Calculated properties

| crystal | space group | method | volume [Å³ per atom] |
|---|---|---|---|
| PtNiSi2 | Pmc21 | PET-OMat-S (machine-learned potential) | 14 |
| ordered Cs0.25Rb0.25Na0.5HO | Cm | PBE | 19 |